Calculations on the reaction Si-H* + AlMe3 → Si-AlMe2* + CH4 (ligand exchange on a hydrogen-ended surface) on 4H-SiC(0001), with one H on each top Si atom (0.98 nm² cell) with transition-state theory on HSE06-D3(BJ)//r²SCAN+rVV10 (remark: not checked against measurements; on the hexagonally stacked one of this polytype's two terraces) yield a log10 reaction rate (s⁻¹ per free site, from the gas, 1 Torr, 100 °C) of -15.6, a log10 reaction rate (s⁻¹ per free site, from the gas, 1 Torr, 200 °C) of -12.4, a log10 reaction rate (s⁻¹ per free site, from the gas, 1 Torr, 300 °C) of -10.3, a log10 reaction rate (s⁻¹ per free site, from the gas, 1 Torr, 400 °C) of -8.8, a log10(k/s⁻¹) from the adsorbed state at 100 °C of -10.0 and a log10(k/s⁻¹) from the adsorbed state at 200 °C of -5.4.
Calculations on the reaction NH2* + H2O2 → OOH* + NH3 (surface group's replacement) on (10-10) surface of AlN with one NH$_{2}$ group on each outermost aluminum atom and one hydrogen atom on each outermost nitrogen atom (A$_{cell}$ = 0.93 nm²) with transition-state theory on RPBE//r²SCAN+rVV10 (remark: not checked against measurements; other bonds change too) yield a log10 reaction rate (s⁻¹ per free site, from the gas, 1 Torr, 100 °C) of -11.5, a log10 reaction rate (s⁻¹ per free site, from the gas, 1 Torr, 200 °C) of -9.0, a log10 reaction rate (s⁻¹ per free site, from the gas, 1 Torr, 300 °C) of -7.3, a log10 reaction rate (s⁻¹ per free site, from the gas, 1 Torr, 400 °C) of -6.2 and a log10(k/s⁻¹) from the adsorbed state at 100 °C of -1.8.
With transition-state theory on RPBE//r²SCAN+rVV10, we obtain for the reaction O-H* + WF6 → O-WF5* + HF (first ligand exchange) on chlorinated alpha-Al$_{2}$O$_{3}$(0001), terminal Cl at 5.1 per nm² and bridging OH at 5.1 per nm² (A$_{cell}$ = 1.37 nm²) (remark: r2SCAN+rVV10 missed its lab check on barriers; a higher saddle may lie on the way; a lower path may exist; other bonds change too) a log10 reaction rate (s⁻¹ per free site, from the gas, 1 Torr, 100 °C) of -50.9, a log10 reaction rate (s⁻¹ per free site, from the gas, 1 Torr, 200 °C) of -40.0, a log10 reaction rate (s⁻¹ per free site, from the gas, 1 Torr, 300 °C) of -32.8 and a log10 reaction rate (s⁻¹ per free site, from the gas, 1 Torr, 400 °C) of -27.8.
With transition-state theory on rev-vdW-DF2//r²SCAN+rVV10, we obtain for the etch step (*Si)SiF3 + H2O(g) → *SiH + SiF3(OH)(g) (H2O breaking the last Si-Si back bond; once the site has reacted with 2 F2) on Si(110), with one F on each top Si atom (1.25 nm² cell) (remark: r2SCAN+rVV10 missed its lab check on barriers) a log10 reaction rate (s⁻¹ per free site, from gas, 1 Torr, 25 °C) of -11.3, a log10 reaction rate (s⁻¹ per free site, from gas, 1 Torr, 250 °C) of -6.0, a log10 reaction rate (s⁻¹ per free site, from gas, 1 Torr, 600 °C) of -3.1, a log10(k/s⁻¹) for barrier crossing from the adsorbed state at 25 °C of -5.4 and a log10(k/s⁻¹) for barrier crossing from the adsorbed state at 250 °C of 0.8.